DFT results

Ti₂Au₂C in R3̄m, (101̄1) facet, t_film = 5.2 Å | DFT-r2SCAN | work function 3.86 eV